LAK on r2SCAN geometries predicts that an O atom (bonded to 1 In and 2 Ga; 3.27 Å from the defect) at an O vacancy holding one H (charge -1; as H on metal; the missing O was bonded to 3 In and 1 Ga; nearest metals Ga at 1.4 Å, In at 2.0 Å, In at 2.5 Å, In at 3.6 Å and Ga at 3.9 Å) in amorphous phase of In-Ga-Zn-O with 3:1:1 cation stoichiometry (remark: such values missed their lab check; a learned potential made the glass; metals trap two of the electrons, and in HSE06 such forms are almost never as stable as charge +1) has a ¹⁷O QCC (C_Q) of 5.71 MHz.

HSE06 on r2SCAN geometries gives an O atom (bonded to 2 In and 1 Ga at 1.80 to 2.29 Å) in amorphous InGaZnO4 of low density (4.75 g/cm³) (defect-free, quenched sample 6) (remark: such values missed their lab check; a learned potential made the glass) a ¹⁷O QCC (C_Q) of -5.20 MHz.

HSE06 on r2SCAN geometries gives an O atom (neighbours Ga at 1.90 Å (which has 5 O), In at 2.04 Å (5 O), In at 2.15 Å (6 O), Zn at 2.36 Å (4 O); 2.34 Å from the defect) at interstitial H (charge -1; as H on metal; nearest metals Zn at 1.6 Å, Zn at 1.7 Å, In at 2.9 Å, In at 3.1 Å and Zn at 3.3 Å) in amorphous phase of In-Ga-Zn-O with 2:1:3 cation stoichiometry (remark: such values missed their lab check; a learned potential made the glass; usually not the lowest form at this charge; the sign means little, as η is near 1) a ¹⁷O QCC (C_Q) of -4.24 MHz and an electric field gradient asymmetry parameter of 0.98.

LAK on r2SCAN geometries predicts that an O atom (bonded to 2 In and 1 Zn; 3.56 Å from the defect) at interstitial H (charge -1; as H on metal; nearest metals In at 1.8 Å, Ga at 1.8 Å, Zn at 2.8 Å, Ga at 3.0 Å and In at 3.1 Å) in amorphous phase of In-Ga-Zn-O with 2:3:1 cation stoichiometry (remark: such values missed their lab check; a learned potential made the glass; usually not the lowest form at this charge) has a ¹⁷O QCC (C_Q) of 2.86 MHz.